First-principles data

adsorbed SiH2I2 on β-Ga2O3(010) after fluorination to 2.9 terminal plus 8.7 bridging F per nm², coverage 0.73 per nm², intact
functional: r2SCAN+rVV10
remark: the surface is metastable, as it has a lower form; at best metastable, as a reacted form is lower in r2SCAN+rVV10
surface deformation energy: 0.41 eV
adsorbate preparation energy: 0.10 eV
interaction energy of adsorbate and substrate frozen in their adsorbed geometries: -1.63 eV
nonlocal correlation contribution to the adsorption energy (dispersion): -0.46 eV
ΔZPVE upon adsorption: 0.03 eV
highest normal-mode wavenumber of the adsorbate in the harmonic approximation: 2304 cm^-1

CH2F2 adsorbed on the fluorinated α-Al2O3(0001) surface with a bridging F density of 15.3 nm⁻², coverage 0.73 per nm², intact
functional: r2SCAN+rVV10
surface deformation energy: 0.00 eV
adsorbate preparation energy: 0.00 eV
interaction energy of adsorbate and substrate frozen in their adsorbed geometries: -0.21 eV
nonlocal correlation contribution to the adsorption energy (dispersion): -0.13 eV
ΔZPVE upon adsorption: 0.02 eV
highest normal-mode wavenumber of the adsorbate in the harmonic approximation: 3113 cm^-1

O3 adsorbed on bare hexagonal La2O3(0001), coverage 0.83 per nm², intact
functional: r2SCAN+rVV10
surface deformation energy: 1.93 eV
adsorbate preparation energy: 0.40 eV
interaction energy of adsorbate and substrate frozen in their adsorbed geometries: -3.61 eV
nonlocal correlation contribution to the adsorption energy (dispersion): -0.21 eV
ΔZPVE upon adsorption: 0.02 eV
highest normal-mode wavenumber of the adsorbate in the harmonic approximation: 1052 cm^-1

atomic N adsorbed on amorphous Si3N4 with 4.3 NH2 and 4.3 NH per nm², coverage 0.86 per nm²
functional: r2SCAN+rVV10
remark: one small patch, and a learned potential made the glass; the surface is metastable, as it has a lower form; a bond of the surface opens
surface deformation energy: 2.72 eV
interaction energy of adsorbate and substrate frozen in their adsorbed geometries: -5.73 eV
nonlocal correlation contribution to the adsorption energy (dispersion): -0.07 eV
ΔZPVE upon adsorption: 0.11 eV
highest normal-mode wavenumber of the adsorbate in the harmonic approximation: 1285 cm^-1

SiH3Cl on clean CoSi2(111) with a Si-Co-Si trilayer termination, coverage 0.91 per nm², intact
functional: r2SCAN+rVV10
remark: at best metastable, as a reacted form is lower in r2SCAN+rVV10
surface deformation energy: 0.00 eV
adsorbate preparation energy: 0.00 eV
interaction energy of adsorbate and substrate frozen in their adsorbed geometries: -0.29 eV
nonlocal correlation contribution to the adsorption energy (dispersion): -0.20 eV
ΔZPVE upon adsorption: 0.01 eV
highest normal-mode wavenumber of the adsorbate in the harmonic approximation: 2249 cm^-1

B2H6 adsorbed on the amorphous SiO2 surface carrying 4.1 OH per square nanometre, coverage 0.69 per nm², intact
functional: r2SCAN+rVV10
remark: one small patch, and a learned potential made the glass; the surface is metastable, as it has a lower form
surface deformation energy: 0.01 eV
adsorbate preparation energy: 0.01 eV
interaction energy of adsorbate and substrate frozen in their adsorbed geometries: -0.41 eV
nonlocal correlation contribution to the adsorption energy (dispersion): -0.20 eV

Si2Cl6 adsorbed on bare InP(110), coverage 0.68 per nm², intact
functional: r2SCAN+rVV10
remark: at best metastable, as a reacted form is lower in r2SCAN+rVV10
surface deformation energy: 0.61 eV
adsorbate preparation energy: 2.57 eV
interaction energy of adsorbate and substrate frozen in their adsorbed geometries: -4.32 eV
nonlocal correlation contribution to the adsorption energy (dispersion): -0.63 eV

aniline adsorbed on clean Ti(0001), coverage 0.84 per nm², intact
functional: r2SCAN+rVV10
remark: the slab's magnetism is unchecked; the slab's magnetism is probably much exaggerated
surface deformation energy: 0.49 eV
adsorbate preparation energy: 6.21 eV
interaction energy of adsorbate and substrate frozen in their adsorbed geometries: -10.80 eV
nonlocal correlation contribution to the adsorption energy (dispersion): -0.71 eV

ClF3 adsorbed on silicon (100)-(2×1) with one OH and one H on every dimer, the OH groups lined up on the same side of the row, coverage 0.85 per nm², intact
functional: r2SCAN+rVV10
remark: at best metastable, as a reacted form is lower in r2SCAN+rVV10
surface deformation energy: 0.14 eV
adsorbate preparation energy: 0.16 eV
interaction energy of adsorbate and substrate frozen in their adsorbed geometries: -1.03 eV
nonlocal correlation contribution to the adsorption energy (dispersion): -0.16 eV
ΔZPVE upon adsorption: 0.01 eV
highest normal-mode wavenumber of the adsorbate in the harmonic approximation: 645 cm^-1

BuPO3H2 adsorbed on Mo(110), with half a layer of O in threefold hollows (2×1), coverage 0.55 per nm², intact
functional: r2SCAN+rVV10
remark: at best metastable, as a reacted form is lower in r2SCAN+rVV10
surface deformation energy: 0.25 eV
adsorbate preparation energy: 0.72 eV
interaction energy of adsorbate and substrate frozen in their adsorbed geometries: -3.43 eV
nonlocal correlation contribution to the adsorption energy (dispersion): -0.72 eV

BuOH adsorbed on bare TiN(100), coverage 0.86 per nm², intact
functional: r2SCAN+rVV10
surface deformation energy: 0.05 eV
adsorbate preparation energy: 0.04 eV
interaction energy of adsorbate and substrate frozen in their adsorbed geometries: -1.20 eV
nonlocal correlation contribution to the adsorption energy (dispersion): -0.44 eV

N* on clean Cu(111), coverage 1.14 per nm²
functional: r2SCAN+rVV10
surface deformation energy: 0.14 eV
interaction energy of adsorbate and substrate frozen in their adsorbed geometries: -3.75 eV
nonlocal correlation contribution to the adsorption energy (dispersion): -0.11 eV
ΔZPVE upon adsorption: 0.09 eV
highest normal-mode wavenumber of the adsorbate in the harmonic approximation: 558 cm^-1

NH3/Co(0001), clean surface, coverage 1.19 per nm², intact
functional: r2SCAN+rVV10
surface deformation energy: 0.12 eV
adsorbate preparation energy: 0.01 eV
interaction energy of adsorbate and substrate frozen in their adsorbed geometries: -1.11 eV
nonlocal correlation contribution to the adsorption energy (dispersion): -0.17 eV
ΔZPVE upon adsorption: 0.10 eV
highest normal-mode wavenumber of the adsorbate in the harmonic approximation: 3543 cm^-1

H2 adsorbed on Si0.5Ge0.5(100) terminated by OH at every dimer Si and H at every dimer Ge, on alternating sides of the row, coverage 0.82 per nm², intact
functional: r2SCAN+rVV10
remark: one random arrangement of the alloy
surface deformation energy: 0.00 eV
adsorbate preparation energy: 0.00 eV
interaction energy of adsorbate and substrate frozen in their adsorbed geometries: -0.07 eV
nonlocal correlation contribution to the adsorption energy (dispersion): -0.05 eV
ΔZPVE upon adsorption: 0.07 eV
highest normal-mode wavenumber of the adsorbate in the harmonic approximation: 4364 cm^-1

octafluorocyclobutane adsorbed on bare anatase TiO2(101), coverage 0.86 per nm², intact
functional: r2SCAN+rVV10
surface deformation energy: 0.01 eV
adsorbate preparation energy: 0.02 eV
interaction energy of adsorbate and substrate frozen in their adsorbed geometries: -0.54 eV
nonlocal correlation contribution to the adsorption energy (dispersion): -0.29 eV

acetic acid adsorbed on chlorinated monoclinic HfO2(-111), with 2.3 terminal Cl and 6.9 bridging Cl per nm², coverage 0.76 per nm², intact
functional: r2SCAN+rVV10
surface deformation energy: 0.81 eV
adsorbate preparation energy: 0.15 eV
interaction energy of adsorbate and substrate frozen in their adsorbed geometries: -1.64 eV
nonlocal correlation contribution to the adsorption energy (dispersion): -0.29 eV

AlMe2Cl on the clean (10-10) surface of ruthenium, coverage 1.09 per nm², intact
functional: r2SCAN+rVV10
remark: at best metastable, as a reacted form is lower in r2SCAN+rVV10
surface deformation energy: 0.21 eV
adsorbate preparation energy: 1.99 eV
interaction energy of adsorbate and substrate frozen in their adsorbed geometries: -5.28 eV
nonlocal correlation contribution to the adsorption energy (dispersion): -0.62 eV

AlCl3 adsorption complex on hydroxylated rutile SnO2(110) (4.7 terminal OH/nm², 4.7 bridging OH/nm²), coverage 0.78 per nm², intact
functional: r2SCAN+rVV10
remark: a bond of the surface opens
surface deformation energy: 1.18 eV
adsorbate preparation energy: 0.96 eV
interaction energy of adsorbate and substrate frozen in their adsorbed geometries: -4.41 eV
nonlocal correlation contribution to the adsorption energy (dispersion): -0.39 eV
ΔZPVE upon adsorption: 0.04 eV
highest normal-mode wavenumber of the adsorbate in the harmonic approximation: 745 cm^-1

1,3-dimethylimidazol-2-ylidene adsorbed on bare W(110), coverage 0.88 per nm², intact
functional: r2SCAN+rVV10
surface deformation energy: 0.28 eV
adsorbate preparation energy: 3.74 eV
interaction energy of adsorbate and substrate frozen in their adsorbed geometries: -8.14 eV
nonlocal correlation contribution to the adsorption energy (dispersion): -0.77 eV

acetylacetone (enol) adsorbed on AlN(0001), with NH2 on three in four of the top Al atoms and NH3 on the rest, coverage 1.00 per nm², intact
functional: r2SCAN+rVV10
remark: the slab has an unscreened polarization field
surface deformation energy: 0.02 eV
adsorbate preparation energy: 0.00 eV
interaction energy of adsorbate and substrate frozen in their adsorbed geometries: -0.62 eV
nonlocal correlation contribution to the adsorption energy (dispersion): -0.36 eV

(3-aminopropyl)triethoxysilane adsorbed on bare β-Mo2N(001), coverage 0.69 per nm², intact
functional: r2SCAN+rVV10
remark: the surface is metastable, as it has a lower form
surface deformation energy: 0.20 eV
adsorbate preparation energy: 0.51 eV
interaction energy of adsorbate and substrate frozen in their adsorbed geometries: -3.77 eV
nonlocal correlation contribution to the adsorption energy (dispersion): -1.22 eV

AlMe2Cl adsorbed on Ge(100)-(2×1), with one SH and one H on each dimer, and every SH on the same side of the row, coverage 0.78 per nm², intact
functional: r2SCAN+rVV10
surface deformation energy: 0.19 eV
adsorbate preparation energy: 0.31 eV
interaction energy of adsorbate and substrate frozen in their adsorbed geometries: -1.52 eV
nonlocal correlation contribution to the adsorption energy (dispersion): -0.29 eV

CF2 adsorbed on Ir(111)-(2×2)-O with 0.25 ML O in fcc hollows, coverage 0.98 per nm², intact
functional: r2SCAN+rVV10
remark: at best metastable, as a reacted form is lower in r2SCAN+rVV10
surface deformation energy: 0.33 eV
adsorbate preparation energy: 0.01 eV
interaction energy of adsorbate and substrate frozen in their adsorbed geometries: -3.37 eV
nonlocal correlation contribution to the adsorption energy (dispersion): -0.25 eV
ΔZPVE upon adsorption: 0.10 eV
highest normal-mode wavenumber of the adsorbate in the harmonic approximation: 1228 cm^-1

SiMe3(OEt) adsorbed on bare θ-TaN(0001), ending in Ta, coverage 1.12 per nm², intact
functional: r2SCAN+rVV10
remark: the surface is metastable, as it has a lower form; at best metastable, as a reacted form is lower in r2SCAN+rVV10
surface deformation energy: 0.21 eV
adsorbate preparation energy: 1.51 eV
interaction energy of adsorbate and substrate frozen in their adsorbed geometries: -2.87 eV
nonlocal correlation contribution to the adsorption energy (dispersion): -0.76 eV

SiPh(OMe)3 adsorbed on amorphous Si2N2O with 1.7 NH2, 3.4 OH and 3.4 NH per nm², coverage 0.85 per nm², intact
functional: r2SCAN+rVV10
remark: one small patch, and a learned potential made the glass; the surface is metastable, as it has a lower form
surface deformation energy: 0.10 eV
adsorbate preparation energy: 0.08 eV
interaction energy of adsorbate and substrate frozen in their adsorbed geometries: -1.18 eV
nonlocal correlation contribution to the adsorption energy (dispersion): -0.57 eV

WF6 adsorbed on bare MgO(100), coverage 0.71 per nm², intact
functional: r2SCAN+rVV10
remark: a bond of the surface opens
surface deformation energy: 1.19 eV
adsorbate preparation energy: 2.27 eV
interaction energy of adsorbate and substrate frozen in their adsorbed geometries: -5.76 eV
nonlocal correlation contribution to the adsorption energy (dispersion): -0.37 eV

AsH3 on a free-standing MoS2 monolayer, coverage 0.72 per nm², intact
functional: r2SCAN+rVV10
surface deformation energy: 0.00 eV
adsorbate preparation energy: 0.00 eV
interaction energy of adsorbate and substrate frozen in their adsorbed geometries: -0.19 eV
nonlocal correlation contribution to the adsorption energy (dispersion): -0.13 eV
ΔZPVE upon adsorption: 0.02 eV
highest normal-mode wavenumber of the adsorbate in the harmonic approximation: 2197 cm^-1

GaCl3 adsorbed on hydroxylated monoclinic ZrO2(-111), with 4.5 bridging OH per nm², coverage 0.75 per nm², intact
functional: r2SCAN+rVV10
remark: a bond of the surface opens
surface deformation energy: 1.46 eV
adsorbate preparation energy: 1.68 eV
interaction energy of adsorbate and substrate frozen in their adsorbed geometries: -6.06 eV
nonlocal correlation contribution to the adsorption energy (dispersion): -0.43 eV
ΔZPVE upon adsorption: 0.03 eV
highest normal-mode wavenumber of the adsorbate in the harmonic approximation: 364 cm^-1

AlMe3 adsorbed on bare tetragonal SrTiO3(001), SrO-ended, coverage 0.83 per nm², intact
functional: r2SCAN+rVV10
remark: the real surface's reconstruction is left out
surface deformation energy: 0.34 eV
adsorbate preparation energy: 0.79 eV
interaction energy of adsorbate and substrate frozen in their adsorbed geometries: -4.33 eV
nonlocal correlation contribution to the adsorption energy (dispersion): -0.37 eV

pyridine adsorbed on bare bixbyite Y2O3(111), coverage 0.52 per nm², intact
functional: r2SCAN+rVV10
surface deformation energy: 0.11 eV
adsorbate preparation energy: 0.02 eV
interaction energy of adsorbate and substrate frozen in their adsorbed geometries: -1.55 eV
nonlocal correlation contribution to the adsorption energy (dispersion): -0.39 eV

AlMe2Cl on the clean (111) surface of platinum, coverage 0.94 per nm², intact
functional: r2SCAN+rVV10
remark: partly dissociated, with a bond stretched by over 18%
surface deformation energy: 0.47 eV
adsorbate preparation energy: 4.59 eV
interaction energy of adsorbate and substrate frozen in their adsorbed geometries: -7.78 eV
nonlocal correlation contribution to the adsorption energy (dispersion): -0.57 eV

imidazole adsorbed on bare monoclinic WO3(001), coverage 0.92 per nm², intact
functional: r2SCAN+rVV10
surface deformation energy: 0.31 eV
adsorbate preparation energy: 0.05 eV
interaction energy of adsorbate and substrate frozen in their adsorbed geometries: -2.08 eV
nonlocal correlation contribution to the adsorption energy (dispersion): -0.37 eV